DFT results

HSE06@PBE run on tetragonal beryllium sulfide (space group P4₂/mnm) finished: calculated minimum vertical band gap = 4.963 eV
PBE+D3(BJ) run on tin monoxide, 2D form finished: calculated minimum vertical band gap = 3.203 eV
DFT-PBE run on tetragonal HZO (space group P4̄m2), +0.5% biaxial strain in the (001) plane finished: calculated minimum vertical band gap = 4.382 eV
GW (G0W0 from PBE) run on SiSn (space group F-43m) finished: calculated minimum vertical band gap = 0.935 eV
HSE06@PBE run on monoclinic In₂Ga₃Al₃N₈ (space group Pm) finished: calculated minimum vertical band gap = 2.105 eV
GW (G0W0 from PBE) run on zinc-blende ZnSe (space group F-43m) finished: calculated minimum vertical band gap = 2.136 eV [experiment: band gap = 2.8 eV (0 K)]
DFT-PBEsol run on SnSi6Ge7 (space group C2), +1% biaxial strain in the (100) plane, other dimensions held finished: calculated minimum vertical band gap = 0.761 eV
DFT-HSE06 run on Ba2TiSnO6 (space group P4/mmm), +1% uniaxial strain along [001] finished: calculated minimum vertical band gap = 4.323 eV